Computed values

When a neutral Cr self-interstitial in W2CrS4Se2 (No. 156) (36-atom cell, from the pure elements) is calculated with r²SCAN (remark: doubtful: it includes the strain energy of another functional's geometry), the E_f is 0.9 eV. We ran HSE on a neutral La vacancy in LaInOSe2 (Aem2) (30-atom cell, from the pure elements) (remark: doubtful: it includes the strain energy of another functional's geometry) and found that its E_f is 12.1 eV. When neutral antisite As on the P sublattice (site 2 of 3) in Ga6P5As (No. 3) (24-atom cell, from the pure elements) is calculated with SCAN (remark: doubtful: it includes the strain energy of another functional's geometry), the E_f is 0.2 eV. We ran WC on a neutral missing In atom in In2Ga3AlAs6 (No. 3) (24-atom cell, from the pure elements) (remark: doubtful: it includes the strain energy of another functional's geometry) and found that its E_f is 3.1 eV. When a neutral missing C atom (site 3 of 5) in Ti2Zr2MoC5 (No. 160) (40-atom cell, from the pure elements) is calculated with PET-OMAD-S (machine-learned potential), the E_f is 1.0 eV. We ran r2SCAN+SOC on neutral interstitial H in VW2B2 (No. 127) (30-atom cell, from the pure elements) and found that its E_f is 1.0 eV. When neutral antisite Ga on the Y sublattice (site 1 of 2) in YGaO3 (No. 15) (40-atom cell, from the pure elements) is calculated with SOGGA (remark: doubtful: it includes the strain energy of another functional's geometry), the E_f is 4.8 eV. We ran GGA-PBEsol on a neutral missing Ac atom in MgAc2O4 (No. 139) (35-atom cell, from the pure elements) and found that its E_f is 10.8 eV. We ran r²SCAN on a neutral He interstitial in CsRbAuP (Ama2) (32-atom cell, from the pure elements) and found that its E_f is 0.6 eV. When neutral antisite Ta on the Nb sublattice (site 3 of 4) in Ta4Nb4AsP7 (No. 8) (32-atom cell, from the pure elements) is calculated with r2SCAN+SOC (remark: doubtful: it includes the strain energy of another functional's geometry), the E_f is 0.2 eV. We ran GGA-PBEsol on a neutral missing Hf atom (11-fold site) in Hf6BGe2 (No. 157) (27-atom cell, from the pure elements) and found that its E_f is 3.7 eV. When neutral antisite Mg on the Ni sublattice in MgNiO3 (No. 148) (40-atom cell, from the pure elements) is calculated with HSE (remark: doubtful: it includes the strain energy of another functional's geometry), the E_f is 0.4 eV.